Calculated properties

compound & system & method & remark & result \\
\hline
ZrO$_2$, tetragonal, S.G. P42/nmc, cation sites 9.38% La and 9.38% V & stress-free, one quasi-random Zr26La3V3O64 cell & r²SCAN & the same calculation in r2SCAN+rVV10 missed its lab check; the tetragonal cell is distorted, and is tetragonal only on average & mean static dielectric constant at fixed strain 36.0; lowest principal static κ at fixed strain 25.6; second-largest principal static permittivity at constant strain 37.3; maximum principal value of the clamped static dielectric tensor (constant strain) 45.3 \\
ZrO$_2$ in the monoclinic P21/c phase, Al substituting on 6.25% of cation sites and Cl on 3.12% of anion sites & stress-free, one quasi-random Zr30Al2O62Cl2 cell & HSE06 & - & mean static dielectric constant at fixed strain 19.2; lowest principal static κ at fixed strain 16.6; second-largest principal static permittivity at constant strain 19.9; maximum principal value of the clamped static dielectric tensor (constant strain) 21.1 \\
Y-P co-doped m-HfO$_2$ (P21/c), 6.25 cat% Y and 6.25 cat% P & stress-free, one quasi-random Hf28Y2P2O64 cell & LDA & - & mean static dielectric constant at fixed strain 16.8; lowest principal static κ at fixed strain 14.3; second-largest principal static permittivity at constant strain 16.6; maximum principal value of the clamped static dielectric tensor (constant strain) 19.6 \\
tetragonal (P42/nmc) Hf0.5Zr0.5O2 with Al on 12.5% of the cation sites and Mo on 6.25% of the cation sites & stress-free, one quasi-random Hf13Zr13Al4Mo2O64 cell & HSE06 & the same calculation in r2SCAN+rVV10 missed its lab check; the tetragonal cell is distorted, and is tetragonal only on average & mean static dielectric constant at fixed strain 28.6; lowest principal static κ at fixed strain 18.2; second-largest principal static permittivity at constant strain 30.2; maximum principal value of the clamped static dielectric tensor (constant strain) 37.3 \\
Mg-W co-doped m-HfO$_2$ (P21/c), 3.12 cat% Mg and 3.12 cat% W & stress-free, one quasi-random Hf30MgWO64 cell & LDA & - & mean static dielectric constant at fixed strain 18.0; lowest principal static κ at fixed strain 14.6; second-largest principal static permittivity at constant strain 18.7; maximum principal value of the clamped static dielectric tensor (constant strain) 20.6 \\
CaTiO$_3$ (perovskite, 8 f.u.) with 1 La-for-Ca and 1 Li-for-Ca substitutions & lowest arrangement found, stress-free, space group Pm, pseudocubic axes a ≤ b ≤ c, single domain at 0 K and fixed strain & r2SCAN+rVV10 with PBEsol's Born charges and ε∞ & this method missed its lab check; the perovskite cell's tilts and polarity may come from its cation order; the cell is polar, so this may be a frozen ferroelectric's response; r2SCAN+rVV10 overestimates undoped CaTiO3's permittivity & orientationally averaged static dielectric constant 117; static dielectric tensor component ε$_{aa}$ 141; static dielectric constant along b 157; static ε$_r$ along c 52.9 \\
BaTiO$_3$ perovskite (2 Er_Ti + 1 O vacancy per 8 f.u.) & lowest arrangement found, stress-free, space group P1, pseudocubic axes a ≤ b ≤ c, single domain at 0 K and fixed strain & PBEsol & the same calculation in r2SCAN+rVV10 missed its lab check & orientationally averaged static dielectric constant 28.6; static dielectric tensor component ε$_{aa}$ 28.2; static dielectric constant along b 28.2; static ε$_r$ along c 29.6 \\
cation–anion codoped Pca2₁ Hf$_{0.5}$Zr$_{0.5}$O$_2$ (Gd on 12.5% of cation sites, F on 6.25% of anion sites) & stress-free, one quasi-random Hf14Zr14Gd4O60F4 cell & PBEsol & - & mean static dielectric constant at fixed strain 23.4; κ along the long axis a (static, fixed strain) 20.9; clamped static relative permittivity along b 24.5; static dielectric constant along the polar c axis at fixed strain 24.9 \\
monoclinic (P21/c) HfO2 with La on 6.25% of the cation sites and compensating vacancies on 1.56% of the O sites & clamped to the polar phase's (001) plane at 0% biaxial strain, in its own lowest orientation, one quasi-random Hf30La2O63 cell & r²SCAN & not checked against measurements & mean static dielectric constant at fixed strain 18.6; strain-clamped static relative permittivity normal to the film, longest cell axis out of plane and unique twofold axis in plane 16.0; orientationally averaged ε$_∞$ 4.56; lowest principal static κ at fixed strain 15.6; second-largest principal static permittivity at constant strain 19.9; maximum principal value of the clamped static dielectric tensor (constant strain) 20.2 \\
polar orthorhombic (Pca21) HfO$_2$ with Mg on 3.12% of the cation sites and Mo on 3.12% of the cation sites & stress-free, one quasi-random Hf30MgMoO64 cell & r²SCAN & - & mean static dielectric constant at fixed strain 23.1; κ along the long axis a (static, fixed strain) 20.2; clamped static relative permittivity along b 24.8; static dielectric constant along the polar c axis at fixed strain 24.5 \\
Ca-doped polar orthorhombic (Pca2_1) HfO$_2$ with Ca on 3.12% of cation sites, compensating vacancies on 1.56% and uncompensated vacancies on 3.12% of the O sites & stress-free, one quasi-random Hf31CaO61 cell & r2SCAN+rVV10 & not checked against measurements & mean static dielectric constant at fixed strain 21.2; orientationally averaged ε$_∞$ 5.02; κ along the long axis a (static, fixed strain) 18.9; clamped static relative permittivity along b 22.3; static dielectric constant along the polar c axis at fixed strain 22.2 \\
BaTiO$_3$ perovskite (1 Ca_Ti + 1 O vacancy per 8 f.u.) & lowest arrangement found, stress-free, space group Pm, pseudocubic axes a ≤ b ≤ c, single domain at 0 K and fixed strain & LDA & the same calculation in r2SCAN+rVV10 missed its lab check; functionals give different space groups; the cell is polar, so this may be a frozen ferroelectric's response & orientationally averaged static dielectric constant 75.0; static dielectric tensor component ε$_{aa}$ 173 \\
2 Y_Mg + 1 V_Mg in 16-formula-unit rock-salt MgO & lowest arrangement found, stress-free, space group C2, pseudocubic axes a ≤ b ≤ c, single domain at 0 K and fixed strain & PBEsol & the same calculation in r2SCAN+rVV10 missed its lab check; r2SCAN+rVV10 misses the rise in permittivity seen in real (Be,Mg)O films & orientationally averaged static dielectric constant 13.7; static dielectric tensor component ε$_{aa}$ 12.2; static dielectric constant along b 14.5; static ε$_r$ along c 14.5 \\
polar Pca2₁ Hf$_{0.25}$Zr$_{0.75}$O$_2$ containing Al on 12.5% of cation sites together with compensating O-site vacancies on 3.12% of O sites & stress-free, one quasi-random Zr21Hf7Al4O62 cell & PBEsol & a more distorted form of the stress-free polar phase is lower & mean static dielectric constant at fixed strain 30.0; κ along the long axis a (static, fixed strain) 22.1; clamped static relative permittivity along b 28.5; static dielectric constant along the polar c axis at fixed strain 39.5 \\
perovskite-type SrTiO$_3$/CaTiO$_3$ superlattice with (001) interfaces & 3 and 1 cation planes in turn, stress-free, space group Pmc21, pseudocubic axes a ≤ b, single domain at 0 K and fixed strain & r2SCAN+rVV10 with PBEsol's Born charges and ε∞ & this method missed its lab check; functionals disagree over twofold along one direction; the cell is polar, so this may be a frozen ferroelectric's response; omits the quantum motion that keeps real SrTiO3 non-polar & orientationally averaged static dielectric constant 278; zero-frequency relative permittivity along the layer normal 424; static dielectric tensor component ε$_{aa}$ 205; static dielectric constant along b 205; static ε$_r$ along c 424 \\
Y-Mo co-doped m-ZrO$_2$ (P21/c), 6.25 cat% Y and 3.12 cat% Mo & stress-free, one quasi-random Zr29Y2MoO64 cell & PBEsol & - & mean static dielectric constant at fixed strain 21.4; lowest principal static κ at fixed strain 17.2; second-largest principal static permittivity at constant strain 22.3; maximum principal value of the clamped static dielectric tensor (constant strain) 24.7 \\